Within HSE06, a monoclinic Li₃Cs₂At₅(010) slab (space group C2/m) (film 7.2 angstroms in thickness) is found to have a surface energy per unit area of 0.12 J/m^2.

Within EAM (force field), a monoclinic CuAl(010) slab (space group P2₁/m) (film 11.9 angstroms in thickness) is found to have a surface energy per unit area of 1.26 J/m^2.

Within LDA, a monoclinic Ni₃Pd(010) slab (space group C2/m) (film 3.9 angstroms in thickness) (remark: doubtful: it includes the strain energy of another functional's geometry) is found to have a surface energy per unit area of 2.92 J/m^2.

Within MS1, a tetragonal InAg₂Au(100) slab (space group I4̄m2) (film 4.2 angstroms in thickness) (remark: doubtful: it includes the strain energy of another functional's geometry) is found to have a surface energy per unit area of 0.82 J/m^2.

Within HSE06, a tetragonal AuTa₃(110) slab (space group P4/mmm) (film 9.5 angstroms in thickness) (remark: doubtful: it includes the strain energy of another functional's geometry) is found to have a surface energy per unit area of 2.31 J/m^2.

Within N12, a tetragonal Zn₂SrGeSi(100) slab (space group I4mm) (film 8.7 angstroms in thickness) (remark: doubtful: it includes the strain energy of another functional's geometry) is found to have a surface energy per unit area of 0.84 J/m^2.

Within LDA, an orthorhombic TiWO₄(100) slab (space group P2₁2₁2) (film 4.6 angstroms in thickness) (remark: doubtful: it includes the strain energy of another functional's geometry) is found to have a surface energy per unit area of 1.64 J/m^2.

Within r2SCAN, a hexagonal PtRu₄(101̄0) slab (space group P6₃/mmc) (film 7.0 angstroms in thickness) is found to have a surface energy per unit area of 2.74 J/m^2.

Within HISS, a rhombohedral CuNiBa₂(112̄0) slab (space group R3m) (film 8.6 angstroms in thickness) (remark: doubtful: it includes the strain energy of another functional's geometry) is found to have a surface energy per unit area of 0.49 J/m^2.

The (100) surface of Hg5Se2Te3 (space group I-4m2) (9.0 Å film) was studied in TM (remark: doubtful: it includes the strain energy of another functional's geometry), where its surface energy per unit area equals 0.16 J/m^2.

Within optPBE-vdW, a rhombohedral Ga₂InB₂Sb₅(112̄0) slab (space group R3m) (film 4.1 angstroms in thickness) (remark: doubtful: it includes the strain energy of another functional's geometry) is found to have a surface energy per unit area of 0.35 J/m^2.

a rhombohedral RhKF₆(112̄0) slab (space group R3̄) (film 11.2 angstroms in thickness) was studied in SevenNet-l3i5 (machine-learned potential), where its surface energy per unit area equals 0.09 J/m^2.

Within PBEsol+D3, a trigonal MgRbSbBr₆(112̄0) slab (space group P312) (film 3.5 angstroms in thickness) (remark: doubtful: it includes the strain energy of another functional's geometry) is found to have a surface energy per unit area of 0.30 J/m^2.

Within PBEsol, a hexagonal Co₃Ta₂Si(101̄0) slab (space group P6₃/mmc) (film 4.2 angstroms in thickness) is found to have a surface energy per unit area of 3.33 J/m^2.

The (010) surface of In3As2Sb (space group Cmc21) (11.4 Å film) was studied in HISS+SOC (remark: doubtful: it includes the strain energy of another functional's geometry), where its surface energy per unit area equals 0.50 J/m^2.

Within LDA, a tetragonal Zn₅ScMg₄(101) slab (space group P4/mmm) (film 12.8 angstroms in thickness) (remark: doubtful: it includes the strain energy of another functional's geometry) is found to have a surface energy per unit area of 1.20 J/m^2.

a tetragonal AgTi₂(101) slab (space group I4/mmm) (film 11.3 angstroms in thickness) was studied in r2SCAN, where its surface energy per unit area equals 2.04 J/m^2.

Within PET-MAD-S 1.6 (machine-learned potential), a rhombohedral AcCsS₂(112̄0) slab (space group R3m) (film 8.8 angstroms in thickness) is found to have a surface energy per unit area of 0.65 J/m^2.

a tetragonal CrV₇(100) slab (space group I4/mmm) (film 4.2 angstroms in thickness) was studied in HSE06 (remark: doubtful: it includes the strain energy of another functional's geometry), where its surface energy per unit area equals 2.78 J/m^2.

Within LDA, a tetragonal La₂CaO₂(101) slab (space group I4/mmm) (film 12.0 angstroms in thickness) is found to have a surface energy per unit area of 0.70 J/m^2.

a tetragonal RuMoV(100) slab (space group P4/nmm) (film 6.0 angstroms in thickness) was studied in PBEsol, where its surface energy per unit area equals 3.15 J/m^2.

The (10-10) surface of La6In2Sb (space group P-62m) (7.5 Å film) was studied in PBEsol, where its surface energy per unit area equals 0.96 J/m^2.

Within LDA, an orthorhombic CdAg₂GeSe₂Te₂(110) slab (space group Fmm2) (film 15.3 angstroms in thickness) (remark: doubtful: it includes the strain energy of another functional's geometry) is found to have a surface energy per unit area of 0.42 J/m^2.

Within optB88-vdW, the (11-20) surface of SrPdF6 (space group R-3m) (7.3 Å film) (remark: doubtful: it includes the strain energy of another functional's geometry) is found to have a surface energy per unit area of 0.37 J/m^2.